First-principles data

Calculations on BaCu3 in R-3m (keeping the BaPt3 lattice) with DFT-HSE06 yield a calculated energy gap of 0.0 eV.